Computed values

We ran GGA-PBEsol on L12 Pd<sub>3</sub>Sn (Pm-3m) (+0.5% axial strain in the [111] direction) and found that its lowest q = 0 optical phonon frequency ν<sub>opt</sub> (minus sign if imaginary) is 110.8 cm⁻¹.
When CN<sub>5</sub>Nb<sub>3</sub>V<sub>3</sub> (Cm) is calculated with PET-OMAD-S (machine-learned potential), the lowest q = 0 optical phonon frequency ν<sub>opt</sub> (minus sign if imaginary) is 180.9 cm⁻¹.
We ran r²SCAN on MoCoSi (F-43m) and found that its lowest q = 0 optical phonon frequency ν<sub>opt</sub> (minus sign if imaginary) is 263.4 cm⁻¹.
When NiSi<sub>2</sub> (nickel disilicide) (Fm-3m) is calculated with GGA-PBE, the lowest q = 0 optical phonon frequency ν<sub>opt</sub> (minus sign if imaginary) is 297.6 cm⁻¹.
When Fe2CoIn (P4/mmm) is calculated with GGA-PBE, the lowest q = 0 optical phonon frequency ν<sub>opt</sub> (minus sign if imaginary) is 81.96 cm⁻¹.
When Hf<sub>2</sub>LaNaS<sub>6</sub> (Amm2) is calculated with MACE-MPA-0 (machine-learned potential), the lowest q = 0 optical phonon frequency ν<sub>opt</sub> (minus sign if imaginary) is -60.17 cm⁻¹.
We ran PBEsol+D3 on β-tin(IV) nitride and found that its lowest q = 0 optical phonon frequency ν<sub>opt</sub> (minus sign if imaginary) is -110.2 cm⁻¹.
When ordered Ga<sub>0.6</sub>Al<sub>0.4</sub>P (I-4m2) (using the Ga<sub>3</sub>Al<sub>2</sub>As<sub>5</sub> cell parameters) is calculated with GGA-PBE, the lowest q = 0 optical phonon frequency ν<sub>opt</sub> (minus sign if imaginary) is 76.87 cm⁻¹.
When IrNi7Si8 (Cm) is calculated with PET-OMat-S (machine-learned potential), the lowest q = 0 optical phonon frequency ν<sub>opt</sub> (minus sign if imaginary) is 56.49 cm⁻¹.
We ran PET-OMAD-S (machine-learned potential) on RbS<sub>2</sub>Y (R-3m) (biaxially strained by +1% in the (11-20) plane) and found that its lowest q = 0 optical phonon frequency ν<sub>opt</sub> (minus sign if imaginary) is 71.76 cm⁻¹.
We ran GGA-PBE on CaCdSn<sub>2</sub> (P4/mmm) (biaxially strained by +1.2% in the (001) plane) and found that its lowest q = 0 optical phonon frequency ν<sub>opt</sub> (minus sign if imaginary) is 41.46 cm⁻¹.
We ran GGA-PBE on Al2PAs (P3m1) (on the lattice of Ga2PAs) and found that its lowest q = 0 optical phonon frequency ν<sub>opt</sub> (minus sign if imaginary) is 88.29 cm⁻¹ and its average electronic part of the relative permittivity is 8.826.
When Ge2ZnO3 (C2/m) is calculated with SevenNet-l3i5 (machine-learned potential) (remark: doubtful: it relaxed to a cell whose proportions differ from the given one's by over 8%), the lowest q = 0 optical phonon frequency ν<sub>opt</sub> (minus sign if imaginary) is -126.3 cm⁻¹.
We ran PET-OMAD-S (machine-learned potential) on N<sub>2</sub>TaV (Pmm2) (-1% axial strain in the [100] direction) and found that its lowest q = 0 optical phonon frequency ν<sub>opt</sub> (minus sign if imaginary) is 231.5 cm⁻¹.
When BiK<sub>4</sub>O<sub>5</sub>P (Amm2) is calculated with MACE-MPA-0 (machine-learned potential), the lowest q = 0 optical phonon frequency ν<sub>opt</sub> (minus sign if imaginary) is -55.41 cm⁻¹.
We ran MACE-MPA-0 (machine-learned potential) on filled skutterudite CeP<sub>12</sub>Ru<sub>4</sub> (6 GPa) and found that its lowest q = 0 optical phonon frequency ν<sub>opt</sub> (minus sign if imaginary) is 93.11 cm⁻¹.